compound; space group; theory; remark; enthalpy of mixing ΔH_mix from the Cmmm end members Mn2PtNi9 and Fe2PtNi9 [meV per atom]
MnFePtNi9; #38; LDA; doubtful: it includes the strain energy of another functional's geometry; 1.312